TlMnAuCl6 (space group C2)
functional: HSE
theoretical minimum direct band gap: 1.72 eV
theoretical SOC-corrected band gap: 1.60 eV

C12H8N4O9 (space group P-1)
functional: HSE
theoretical minimum direct band gap: 3.28 eV
theoretical SOC-corrected band gap: 3.26 eV

Ba4RhNBr2 (space group P2/m)
functional: HSE
theoretical minimum direct band gap: 1.26 eV
theoretical SOC-corrected band gap: 0.69 eV

Rb2CdSnBr6 (space group R-3)
functional: HSE
theoretical minimum direct band gap: 2.93 eV
theoretical SOC-corrected band gap: 2.25 eV
theoretical E_g^dir (with SOC): 2.89 eV